Computed values

diffusion of Pt along the Σ9 (221)[1-10] symmetric tilt grain boundary of fcc Cu by PBEsol (remark: the same calculation in r2SCAN missed its lab check) => segregation energy from its most stable site in bulk Cu (negative if bound) -0.10 eV
amorphous SiO2 with 4.1 OH/nm², (cyclopentadienyl)tris(dimethylamido)hafnium adsorbed on a full inhibitor layer of acetic acid (bound by AcOH + OH* → C2H3O2* + H2O; 3.4 per nm²), less one molecule per cell,, 1.45 nm² cell, gas at 10 Pa by transition-state theory on HSE06-D3(BJ)//r2SCAN+rVV10 (remark: not checked against measurements; one patch of a glass that a learned potential made; the slab has a lower form; with estimated vibrations) => log10 of the equilibrium fractional coverage by the intact molecule, ignoring reactions (250 °C) -6.8
Si(100)-(2×1) with H-Si-Si-H surface dimers (one H per dimer atom), reaction Hf(MeCp)2Me2 → Hf(MeCp)2Me* + Me* (opening one of the surface's Si-Si bonds; Hf(MeCp)2Me2 = dimethylbis(methylcyclopentadienyl)hafnium), 1.18 nm² cell, gas at 10 Pa by transition-state theory on optB88-vdW//r2SCAN+rVV10 (remark: r2SCAN+rVV10 missed its lab check on sticking probabilities; a lower path may exist; a structure isn't fully relaxed; crowded by its periodic images; the product can fall back, so it assumes a further step that takes 1 s; with estimated vibrations) => log10 of the net rate per site in s⁻¹, ignoring competing reactions (150 °C) -15.2, log10 of the net rate per site in s⁻¹, ignoring competing reactions (250 °C) -12.7, log10 of the net rate per site in s⁻¹, ignoring competing reactions (350 °C) -11.3, log10 of the net rate per site in s⁻¹, ignoring competing reactions (450 °C) -11.6
SnO2 (P42/mnm) with Ta on 3.12% of the Sn sites (8.6×10²⁰ cm⁻³), periodic array of neutral dopants, at the undoped r2SCAN lattice, no spin-orbit coupling by r²SCAN (remark: the same calculation in HSE06 missed its lab check) => calculated change in the band gap on doping (between the host-like band edges) 0.086 eV
wurtzite AlN co-doped with Be (16.7% of cation sites) and Si (16.7% of cation sites), stress-free, one quasi-random Al32Be8Si8N48 cell by LDA => static permittivity perpendicular to c (at fixed strain) 8.91, static permittivity along c (at fixed strain) 10.24
amorphous InGaZnO4 of low density (4.75 g/cm³), Ga atom (bonded to 4 O; 3.33 Å from the defect) at an O vacancy (charge +2; the missing O was bonded to 1 In, 1 Ga and 1 Zn; nearest metals Zn at 2.0 Å, In at 2.3 Å, Ga at 2.9 Å, Zn at 3.2 Å and Ga at 3.3 Å) by r²SCAN (remark: such values missed their lab check; a learned potential made the glass) => quadrupole coupling C_Q of ⁷¹Ga 13.9 MHz, field-gradient asymmetry η 0.66
amorphous In-Ga-Zn-O (In:Ga:Zn = 3:1:1), O atom (bonded to 2 In and 2 Zn; 3.41 Å from the defect) at an O vacancy (charge 0; the missing O was bonded to 3 In and 1 Ga; nearest metals In at 1.7 Å, Ga at 1.7 Å, In at 2.6 Å, In at 2.8 Å and In at 3.5 Å) by LAK on r2SCAN geometries (remark: such values missed their lab check; a learned potential made the glass; the sign means little, as η is near 1) => quadrupole coupling C_Q of ¹⁷O -2.80 MHz
cubic yttrium sesquioxide [Ia-3, cubic], V(Y) center, charge -2, spin 1/2, on the Y site with 6 O at a mean 2.28 Å, about C1 symmetry, nucleus: O with 3 Y at 2.15 to 2.20 Å, 3.2 Å from the atom with the most spin by r2SCAN on HSE06 geometries (remark: this charge is never the stable one; in a test radical the isotropic part was over 25% off the all-electron value) => isotropic ¹⁷O hyperfine coupling a -5.92 MHz, axial ¹⁷O hyperfine coupling b (A∥ = a + 2b) -6.75 MHz
D023 Al3Zr(114) / 7 atomic planes of N-terminated rock-salt TiN(111) / D023 Al3Zr(114) junction, listed from the bottom up, matched at 1:8:1 surface cells, strained by up to 3.6%, close-packed rows parallel, the two leads aligned by r²SCAN (remark: this method missed its lab check; an idealized interface) => work of adhesion (between the TiN and the upper Al3Zr) 4.16 J/m²
gas-phase dissociative electron attachment e⁻ + InMe(PH3) → In(PH3)⁻ + CH3 by PBE0-D3(BJ)//ωB97X-D3(BJ) (remark: not checked against measurements) => thermochemical threshold energy at 0 K 1.72 eV
hafnium zirconate [Pc, monoclinic], Y(Zr)–H(i), polar orthorhombic phase, Hf and Zr in alternate (001) planes, charge 0, atom: O with 1 Hf at 2.06 Å, 1 Zr at 2.08 Å and 1 Y at 2.15 Å, 2.1 Å from the defect by r²SCAN => Bader charge of O (ground state) -1.34 e, change in the Bader charge of O (from the perfect crystal) -0.02 e
the gas-phase reaction MoI3 + NH3 → MoI2(NH2) + HI by r2SCAN-D4//PBE0-D3(BJ) (remark: not checked against measurements; the barrier from the reactants' complex may be much higher) => activation enthalpy at 298 K (one step, from separated reactants) 61.8 kJ/mol
amorphous Al2O3 with 7.2 OH/nm², reaction SiMe2(tBu)(NMe2) → SiMe2(tBu)* + NMe2* (SiMe2(tBu)(NMe2) = (tert-butyl)(dimethylamino)dimethylsilane), 1.11 nm² cell by HSE06-D3(BJ)//r2SCAN+rVV10 (remark: not checked against measurements; one patch of a glass that a learned potential made; other bonds change too; the slab has a lower form) => reaction energy (from the separated reactants to the adsorbed products) -1.07 eV
wurtzite AlN co-doped with Zn (25% of cation sites) and Zr (25% of cation sites), stress-free, one quasi-random Al24Zn12Zr12N48 cell, single domain by HSE06 (remark: the same calculation in r2SCAN+rVV10 missed its lab check) => piezoelectric constant d33 24.5 pm/V, piezoelectric constant d31 -8.5 pm/V, piezoelectric constant d15 -3.1 pm/V, piezoelectric constant d33,f of a clamped film (along c) 13.92 pm/V
planar-constrained hexagonal h-GaN with 16.7% of the cations replaced by Lu, clamped to the wurtzite phase's (0001) plane at +3% biaxial strain, one quasi-random Ga40Lu8N48 cell by r2SCAN+rVV10 => mean Bader charge of Ga 1.68 e, mean Bader charge of Lu 1.96 e, mean Bader charge of N -1.72 e
gaseous Ta(iPr)Cl4, name: tetrachloro(isopropyl)tantalum by ωB97M-V//ωB97X-D3(BJ) => change in the cation's energy on relaxing from the neutral's geometry -1.53 eV, change in the anion's energy on relaxing from the neutral's geometry -0.28 eV